Computed values

Formula & Case & Method & Remark & Result \\
\hline
Rh(111) with one Rh atom 2.2 Å below the surface replaced by H & H sits at the side of the vacancy, whose formation is included & BEEF-vdW on rescaled rev-vdW-DF2 geometries & the same calculation in rev-vdW-DF2 missed its lab check on pure metals & substitution energy (H taken from gaseous ½ H2, Rh returned to solid Rh) 1.54 eV; segregation energy relative to the equivalent site 4.3 Å below the surface (negative if this site is favored) -0.44 eV \\
Ag substituting for one Al atom at a depth of 4.2 Å in Al/Ni-terminated NiAl(110) & - & RPBE on rescaled rev-vdW-DF2 geometries & the same calculation in rev-vdW-DF2 missed its lab check on pure metals & substitutional energy of Ag at the Al site (μ_Ag and μ_Al from the pure solids) 1.68 eV \\